Simulation summary

Formula & Symmetry & System & Theory & Remark & Result \\
\hline
wurtzite AlN & P6$_3$mc & W$_{Al}$, charge -1, spin 2, about Cs symmetry, nucleus: N with 3 Al at 1.85 to 1.87 Å and 1 W at 2.09 Å, 2.09 Å from the atom with the most spin & r2SCAN on HSE06 geometries & sensitive to the k-mesh & C$_Q$(¹⁴N) 0.73 MHz; atomic spin population (Voronoi partitioning) 0.159 electrons \\
hydrogen interstitial defect in a-In-Zn-O, In/Zn = 5/1 & - & 174-atom sample no. 4 & HISS + transition-state theory with r2SCAN prefactors & a learned potential made the glass; the activation energy is too high, to judge by measurements & lg(D / cm² s⁻¹) at 100 °C for q = +1 -20.9; lg(D / cm² s⁻¹) at 200 °C for q = +1 -16.6; lg(D / cm² s⁻¹) at 300 °C for q = +1 -13.8; lg(D / cm² s⁻¹) at 400 °C for q = +1 -11.8 \\
HCO on Cl-precovered Ru(0001) (5.9 Cl/nm²) & - & 1.02 nm² cell & rev-vdW-DF2 & this method missed its lab check on clean surfaces; an adsorbed state may be short-lived & adsorption energy difference from the bare surface (positive if weaker) 0.21 eV \\
Pt(111) surface, no adsorbates or surface termination groups & - & reaction Br* + H* → HBr (ligand's removal by adsorbed hydrogen; following HBr → Br* + H*), 1.07 nm² cell & RPBE//r2SCAN+rVV10 & not checked against measurements; its electronic state is in doubt & ΔE$_{rxn}$ (separated products) 0.68 eV \\
Si(OEt)4 adsorbed on GaN(0001), with OH on three in four of the top Ga atoms and H2O on the rest & - & coverage 0.95 per nm², intact & rev-vdW-DF2//r2SCAN+rVV10 & not checked against measurements; the slab has an unscreened polarization field; the surface is metastable, as it has a lower form & adsorption energy, defined as E(adsorbate/surface) − E(surface) − E(free adsorbate) -0.89 eV \\
Ni(CH2CHCH2)Cp adsorbed on Al/Ni-terminated NiAl(110) precovered with 4.3 C2H5 per nm² & - & 0.94 nm² cell & optB88-vdW//rev-vdW-DF2 & the same calculation in rev-vdW-DF2 missed its lab check on clean surfaces & formation energy referenced to the Ni(allyl)Cp molecule in the gas phase -0.44 eV; adsorption energy difference from the bare surface (positive if weaker) 0.25 eV \\
the reactant complex of the gas-phase oxidative addition Ru(dmbd)(CO)2 + PH3 → RuH(dmbd)(PH2)(CO)2 & - & singlet; dmbd: 2,3-dimethylbutadiene & r2SCAN-D4//ωB97X-D3(BJ) & not checked against measurements & ΔH_298 with respect to the isolated reactants -157.7 kJ/mol \\
H interstitial near the HfSiO$_4$–Si(001) interface & - & 3.7 Å into the Si from interface 1, the upper (001) face of Si against HfSiO4, bonded to 2 Si at charge +1, bonded to 1 Si at charge -1 & HSE06 & one site in one model; its depth differs with its charge & M$_{tot}$ (spin) for charge state +1 0.00 μB; d(H–Si), shortest bond of the H atom, q = +1 1.604 Å; q$_{IAO}$(H), charge state +1 -0.12 e \\